Simulation summary

MnP, film, in (100) orientation,, film thickness ~8 Å by DFT-LDA => density of states within about 0.2 eV of the Fermi level 0.766 states/eV per atom, spin polarisation near the Fermi level -12.86 %, largest spin moment on one atom 2.579 μB
ordered Ga0.4In0.6As(11-20) (R3m), 4.2 Å slab by DFT-LDA => calculated smallest direct gap 1.839 eV
Al5Ni (Cmmm), neutral Al on the Ni site, 36-atom supercell, Al-rich conditions by MACE-MPA-0 (machine-learned potential) => formation energy 0.15 eV
GaBPAs (P3m1), neutral P on the B site, pure-element reservoirs, 36-atom supercell by GGA-PBEsol => formation energy 0.83 eV